Computed values

We ran HSE06 on the (100) face of AlMg2NaSe4 (space group No. 121) (6.3 Å thin film) and found that its calculated band gap E_g is 2.47 eV.
We ran r²SCAN+rVV10 on a substitutional Co impurity at the Cr site in CrNa2O4Sc (space group No. 10) (substitution level 1/4) and found that its cell spin magnetic moment is 13 μ_B and its maximum spin magnetic moment on a single atom is 3.057 μ_B.
We ran PBEsol on AgBS2 (space group No. 15) and found that its bulk modulus B is 33 GPa.
When TiTaMnIr (space group F-43m) is calculated with rMS-RPBEl (remark: doubtful), the net magnetic moment μ is 0.00 Bohr magnetons per atom.
When a substitutional Li impurity at the Si site in C40 chromium disilicide (space group No. 180) (substitution level 1/18) is calculated with r2SCAN, the energy of substitution is 0.74 eV.
We ran HSE06 on a neutral Na-on-Hg antisite in CsHgNaTe2 (space group No. 119) (periodic cell with 45 atoms) and found that its calculated largest energy gap near the Fermi level is 1.217 eV and its calculated HOMO-LUMO energy gap ΔE_HL is 0.000 eV.
We ran HISS on a two-dimensional structure of Ga2MgTe4 (space group No. 166) (thickness 1 layer) and found that its ionisation energy is 5.14 eV.
When CaAu2Al (space group Cmcm) is calculated with r2SCAN, the electronic DOS in a window of about ±0.4 eV centered on the Fermi energy is 0.353 states/eV per atom.
When the (110) face of Ir5TaW4 (space group No. 123) (3.9 Å thin film) is calculated with optB88-vdW, the electronic DOS in a window of about ±0.2 eV centered on the Fermi energy is 0.907 states/eV per atom.
When Ni2AuCuN (space group P4/mmm) is calculated with PBEsol+SOC, the electronic DOS in a window of about ±0.4 eV centered on the Fermi energy is 0.622 states/eV per atom.
We ran WC on Cr4Mo (space group No. 87) (remark: doubtful: it includes the strain energy of another functional's geometry) and found that its enthalpy of formation is 0.07 eV atom⁻¹.
We ran PBEsol on CdPb4Te5 (space group No. 12) (remark: doubtful: it relaxed to a cell whose proportions differ from the given one's by over 8%) and found that its bulk modulus B is 47 GPa.
We ran PBEsol on Bi2In3Sr2 (space group No. 12) (remark: without LO-TO splitting) and found that its highest optical phonon frequency at Γ is 139 1/cm.
When ordered MgS0.8Se0.2 (space group No. 139) is calculated with HISS, the calculated band gap E_g is 4.09 eV.
When the (010) face of Au2BaGeTe4 (space group No. 23) (15.9 Å thin film) is calculated with HSE06, the ionisation energy is 5.69 eV.
When a substitutional Rh impurity at the Nb site in M-yttrium orthoniobate (substitution level 1/4) is calculated with AM05, the calculated largest energy gap near the Fermi level is 1.076 eV and the calculated HOMO-LUMO energy gap ΔE_HL is 0.000 eV. Measurements on undoped YNbO4 (C2/c) find an optical gap of 4.1 eV (absorbance spectrum).
We ran LDA on the (110) face of ordered Cd0.5Zn0.5Te (space group No. 26) (7.7 Å thin film) and found that its ionisation energy is 5.54 eV.
We ran PBEsol on Hf2Zr2S3O3 (space group Cm) and found that its enthalpy of formation is -2.31 eV atom⁻¹.
We ran r2SCAN on NiSbSn (space group No. 31) and found that its electronic DOS in a window of about ±0.2 eV centered on the Fermi energy is 0.288 states/eV per atom.
When the (110) face of Heusler CuRh2Sn (8.7 Å thin film) is calculated with LDA, the work function φ is 5.03 eV.
When a neutral interstitial H atom in ordered In0.2Ga0.8N (space group No. 44) (30-atom simulation cell, with respect to the elemental phases) is calculated with TM (remark: doubtful: it includes the strain energy of another functional's geometry), the defect formation energy is 2.22 eV.
When Ni7Ti5 (space group No. 164) is calculated with HSE06 (remark: doubtful: it includes the strain energy of another functional's geometry), the enthalpy of formation is -0.23 eV atom⁻¹.
We ran HSEsol on Ag2Al2La (space group No. 129) and found that its calculated band gap E_g is 0.00 eV.
When V2OF4 (space group C2/c) is calculated with r2SCAN, the mean atomic volume is 11.6 Å³/atom.
We ran r²SCAN+rVV10 on a neutral vacant Cu site in Cl4CuLi3 (space group No. 160) (32-atom simulation cell, with respect to the elemental phases) and found that its defect formation energy is -0.05 eV.
We ran PBEsol on a substitutional Re impurity at the Zn site (site 3 of 5) in zinc(II) sulfide (space group No. 8) (substitution level 1/15) (remark: doubtful: the moment doesn't fit the electron count, so bands are partly filled on this k-mesh) and found that its cell spin magnetic moment is 0.875 μ_B and its maximum spin magnetic moment on a single atom is 0.322 μ_B.
We ran rVV10 on a two-dimensional structure of PtS6SnZr (space group No. 8) (thickness 1 layer) and found that its ionisation energy is 6.50 eV.
We ran r²SCAN+D3(BJ) on a substitutional As impurity at the Se site (site 2 of 4) in Mo3NbSe8 (space group No. 187) (substitution level 1/24) and found that its electronic DOS in a window of about ±0.4 eV centered on the Fermi energy is 0.333 states/eV per atom.
We ran HSE06 on KRb3Sn2Zn2 (space group No. 6) and found that its average bond length from Sn to its 2 closest atoms is 2.612 angstrom.
We ran LDA on the (110) face of CaSc4Zn5 (space group No. 123) (4.7 Å thin film) (remark: doubtful: it includes the strain energy of another functional's geometry) and found that its γ_surf is 1.36 J/m2.
When a substitutional Al impurity at the C site (site 1 of 2) in C3N6Y2 (space group No. 12) (substitution level 1/9) is calculated with PBEsol, the cell spin magnetic moment is 1 μ_B and the maximum spin magnetic moment on a single atom is 0.385 μ_B.
When the (010) face of AuPd6Zn2 (space group No. 69) (10.9 Å thin film) is calculated with HSEsol, the work function φ is 4.99 eV.